First-principles data

a-InGaZnO₄ model prepared by cooling at 3 K/ps, In atom (bonded to 5 O; 3.51 Å from the defect) at interstitial H (charge -1; as H on metal; nearest metals Zn at 1.6 Å, Zn at 1.7 Å, Ga at 2.7 Å, In at 2.9 Å and In at 3.3 Å) by LAK on r2SCAN geometries (remark: such values missed their lab check, which had only other elements; a learned potential made the glass; usually not the lowest form at this charge) → ¹¹⁵In quadrupolar coupling constant C_Q -66 MHz